Calculated properties

## CaLaGdCu6 (space group P6/mmm)
r²SCAN results
bulk modulus B: 69 GPa